Simulation summary

La3BiO (R-3m, No. 166), W_Bi, substitution level 1/7
functional: r²SCAN
average DOS within approximately ±0.4 eV of the Fermi level: 0.885 states/eV per atom

In5GaN4As2 (Cm), neutral In vacancy (site 2 of 5), 24-atom cell
functional: r²SCAN
average DOS within approximately ±0.4 eV of the Fermi level: 0.183 states/eV per atom

Mo3VS6Se2 (P3m1, No. 156)
functional: r²SCAN
average DOS within approximately ±0.4 eV of the Fermi level: 0.125 states/eV per atom
spin polarization near the Fermi level: -40.70 %
highest spin moment of any atom: 0.944 Bohr magnetons

Au6Ag5Ge (Immm, No. 71)
functional: r2SCAN+SOC
average DOS within approximately ±0.4 eV of the Fermi level: 0.301 states/eV per atom

Mn2Fe2Pd5PtNi6 (Fmmm, No. 69)
functional: SOGGA11
average DOS within approximately ±0.4 eV of the Fermi level: 0.850 states/eV per atom
spin polarization near the Fermi level: -21.58 %
highest spin moment of any atom: 3.510 Bohr magnetons

BaCu2Si (R-3m, No. 166)
functional: HISS
average DOS within approximately ±0.4 eV of the Fermi level: 0.297 states/eV per atom

Ge5Si2C9 (Pm), neutral C vacancy (site 1 of 9), 32-atom cell
functional: r²SCAN
average DOS within approximately ±0.4 eV of the Fermi level: 0.156 states/eV per atom

Y2IrGa (P4/mmm, No. 123), v_Y[0], simulation box of 32 atoms
functional: r²SCAN
average DOS within approximately ±0.4 eV of the Fermi level: 0.534 states/eV per atom

ordered LaCuAs0.5P0.5 (C2/m, No. 12)
functional: r²SCAN
average DOS within approximately ±0.4 eV of the Fermi level: 0.580 states/eV per atom
mixing enthalpy with respect to P63/mmc LaCuP and P63/mmc LaCuAs: 1.162 meV per atom

InGaNAs (Cm, No. 8), P_N (next to 1 Ga and 3 In), substitution level 1/8
functional: HSEsol
average DOS within approximately ±0.4 eV of the Fermi level: 0.083 states/eV per atom

1T-platinum diselenide, Si_Se, substitution level 1/18
functional: r²SCAN
average DOS within approximately ±0.4 eV of the Fermi level: 0.181 states/eV per atom

RuI3 (P63/mcm), neutral I-on-Ru antisite, 24-atom cell
functional: vdW-DF-cx
average DOS within approximately ±0.4 eV of the Fermi level: 0.763 states/eV per atom

CuIrPt2Ni4Al8 (C2/m, No. 12)
functional: r²SCAN
average DOS within approximately ±0.4 eV of the Fermi level: 0.395 states/eV per atom
mixing enthalpy with respect to R-3m IrPtNi2Al4 and R-3m CuPtNi2Al4: 2.018 meV per atom

Nb3V4Sn2 (P-3m1)
functional: GGA-PBEsol
average DOS within approximately ±0.4 eV of the Fermi level: 1.038 states/eV per atom

Mn2CoCuZn4 (Pmmm)
functional: BEEF-vdW
average DOS within approximately ±0.4 eV of the Fermi level: 0.570 states/eV per atom
spin polarization near the Fermi level: -40.60 %
highest spin moment of any atom: 3.041 Bohr magnetons

CaLa2Ni4Ga2 (C2/m, No. 12)
functional: r²SCAN
average DOS within approximately ±0.4 eV of the Fermi level: 0.611 states/eV per atom

Ta4CoSi (P4/mcc, No. 124), v_Si[0], simulation box of 24 atoms
functional: HSE
average DOS within approximately ±0.4 eV of the Fermi level: 0.569 states/eV per atom

TiPtSe3Te (P3m1, No. 156)
functional: r2SCAN+rVV10
average DOS within approximately ±0.4 eV of the Fermi level: 0.416 states/eV per atom

Ta4VCrC4 (R-3m, No. 166)
functional: r²SCAN
average DOS within approximately ±0.4 eV of the Fermi level: 0.378 states/eV per atom
spin polarization near the Fermi level: 18.38 %
highest spin moment of any atom: 2.153 Bohr magnetons

Au8Cu4Bi (C2/m, No. 12), Bi_Au[0] (site 2 of 4), simulation box of 26 atoms
functional: r²SCAN
average DOS within approximately ±0.4 eV of the Fermi level: 0.341 states/eV per atom

6R-tantalum disulfide
functional: r2SCAN-L
average DOS within approximately ±0.4 eV of the Fermi level: 0.535 states/eV per atom

Sr5Bi3O (Fmmm, No. 69)
functional: r²SCAN
average DOS within approximately ±0.4 eV of the Fermi level: 0.175 states/eV per atom

PbSnS2 (P3m1, No. 156), v_S[0] (next to 3 Pb), simulation box of 36 atoms
functional: r2SCAN+rVV10
average DOS within approximately ±0.4 eV of the Fermi level: 0.106 states/eV per atom

Pd2Si (P31m), Cu substituting for Pd (4-fold site), 1 in 18
functional: r2SCAN+rVV10
average DOS within approximately ±0.4 eV of the Fermi level: 0.173 states/eV per atom